Computed values

Q: What does LC-ωPBE give for Cs2ThI2Br4 (#12) (remark: doubtful: it includes the strain energy of another functional's geometry)?
A: The excess enthalpy over a mechanical mixture of P-3m1 Cs2ThI6 and P-3m1 Cs2ThBr6 is 1.180 meV per atom.